| Crystal | Symmetry | System | Theory | Remark | Result |
|---|---|---|---|---|---|
| aqueous cleavage of the Sn-O bond of Sn(OH)3-OIn(OH)2(H2O) (a cluster model of an oxide of In, Ga, Zn or Sn, such as IGZO or ITO) by H3PO4 | - | 3 further explicit waters, etchant at 1 mol/L, an alternative to the lowest path found, a path on which the metal first binds the new group | LC-ωPBE-D3(BJ)/SMD//B3LYP-D4 | this method missed its lab check; the metal has fewer neighbors than in many solids, so may react far more easily than its film; the metal may hold too few waters; ωB97M-V's barriers on metals are below measured ones; forms with a further bridge, which can be much lower, were left out | Gibbs energy barrier at 25 °C (largest rise from the reactants or any minimum reached first) 62.5 kJ/mol |
| rutile (TiO2) | - | H_i–Ga_Ti, charge 0, atom: Ti with 6 O at 1.85 to 2.13 Å and 1 H at 2.37 Å, 2.4 Å from the defect | r2SCAN ΔSCF | such values missed their lab check, which had only other elements | core-level Ti 2p binding-energy shift (relative to the perfect crystal) -0.15 eV; initial-state part of the Ti 2p shift (relative to the perfect crystal) -0.22 eV; final-state (screening) part of the Ti 2p shift (relative to the perfect crystal) 0.07 eV |
| beta-Ga2O3 | - | V_O–S_O, on the O site with 3 Ga neighbours at a mean 1.91 Å and the O site with 3 Ga neighbours at a mean 1.91 Å, net spin 0 μB at charge +2 and 1 μB at charge +1, in a metastable form at charge +2 | DD-r2SCAN | one charge is never the lowest (negative U); one vibration describes it poorly; the host also self-traps holes; from an extrapolated curve; such barriers missed their lab check, and real ones can be far lower | Marcus capture barrier (hole capture at charge +1) 0.77 eV |
| GeSe2 in the amorphous state | - | one H2O molecule, at one cell's bottleneck, in a ring of 10 Ge and 10 Se atoms, centred 2.46 Å from the nearest atom of the undisturbed glass, closest contact H to Se 2.33 Å | transition-state theory on r2SCAN+rVV10 | not checked against measurements; a learned potential made the glass; may hold only below about 10^3 Pa; one of the path's saddles is unconfirmed, so the barrier may be too low; uncertain by an order of magnitude or more; a real film may be far more permeable | log10 of the permeability in mol/(m s Pa) (that cell's, dilute gas, 25 °C) -14.3 |
| corundum (Al2O3) | - | Zr_Al–La_Al, charge -1, spin 1, about C1 symmetry | DD-PBE0 on HSE06 geometries | - | net spin on all the Al atoms 0.06 electrons; net spin on all the La atoms 0.28 electrons; net spin on all the O atoms 0.53 electrons; net spin on all the Zr atoms 1.13 electrons |
| the reaction Ir(acac)(CO)2* → Ir(CH3C(O)CC(CH3)O)(CO)2* + H* on Ir(211) precovered with 7.7 O per nm² | - | 1.82 nm² cell, acac: acetylacetonate | rev-vdW-DF2 | this method missed its lab check on clean surfaces' barriers; an adsorbed state may be short-lived; it may split as it lands | activation barrier from the adsorbed reactant 1.18 eV |
| TiN(111), with a full layer of NH in the places of the next N | - | surface N atom (bonded to H and 3 Ti, and to Al of the adsorbate; donating an H bond to N; 0.2 Å above the adsorbate-free surface's top heavy atom) beside intact adsorbed AlMe3, coverage 1.08 per nm² | r2SCAN+rVV10 | an idealized termination | bond length N-H 1.04 Å; shortest bond length N-Ti 2.09 Å; longest bond length N-Ti 2.26 Å; bond length N-Al (to the adsorbate) 2.04 Å; hydrogen-bond length from H to its acceptor (donated to N) 2.14 Å |
| amorphous Si3N4 with NH2 and NH (rearranged configuration) | - | one impact of a neutral 25 eV He atom, incident along the normal, on a line that passes 1.12 Å from N 4.2 Å below the top and 0.41 Å from Si 5.2 Å below the top, slab at 0 K | r2SCAN molecular dynamics | not checked against measurements; the pseudopotentials make the closest collision's repulsion too low; one trajectory, not a mean; a learned potential made the glass | number of the slab's bonds left broken 0.00 |
| a Si vacancy near the interface of ZrO2/SiO2 on Si(001) | - | 1.7 Å into the Si from interface 1, the upper (001) face of Si against SiO2, at a site bonded to 4 Si | HISS | one site in one model; a nearby site is lower; a lower state of another sort isn't counted; includes a wider rearrangement of the stack; not converged with the cell's size; the same calculation in HSE06 missed its lab check | effective correlation energy U (charge -1) 0.69 eV |
| ZrHfO4 | P21 | Pb_Hf defect, an ordered alloy | r²SCAN | - | Bader charge of the Pb atom (defect charge 0) 2.22 e; Bader charge of the Pb atom (defect charge -2) 1.44 e |
| non-crystalline SiOₓ of composition x = 1.5 (Si44O66 cell) | - | reaction Si-O + NH3 → Si-NH2 + H-O of one molecule with one Si-O bond, at one 1.62 Å bond picked as typical, with the attacked Si bonded to 3 O and 1 Si, and the leaving O to 2 Si at an angle of 150° to the bond | PBE0-D3(BJ) on r2SCAN+rVV10 geometries | not checked against measurements; the glass is a bond-switching model | energy of the molecule beside the bond before it reacts (relative to the free gas and the empty glass) -0.48 eV |
| O vacancy near the interface of orthorhombic Hf0.5Zr0.5O2(100) on amorphous SiO2 | - | 0.6 Å into the amorphous SiO2 from interface 1, total charge +2, reaction: H in the O vacancy + H on a nearby anion → the vacancy + H2 | HSE06 + transition-state theory with a kT/h prefactor | one path at one site in one model; more than one step, with one saddle converged; not checked against measurements | log10 of the zero-point-corrected forward rate per second (at 125 °C) -13.4; log10 of the zero-point-corrected forward rate per second (at 400 °C) -2.4 |